GaSc2In3N6 (P3m1, #156) / DSH / computed electronic band gap 2.57 eV
PtNiCu6 (P4/mmm) / MACE-MPA-0 (machine-learned potential) / C44 91.51 GPa / Poisson's ratio (Hill) 0.330 / longitudinal wave velocity of the polycrystalline aggregate 4.630 km/s / S-wave velocity of the polycrystalline material 2.331 km/s / elastic Debye temperature θ_D 336.5 K